At the revTPSS level, Pb₄CdSe₅ (I4/mmm) shows a calculated bandgap energy of 0.4 eV.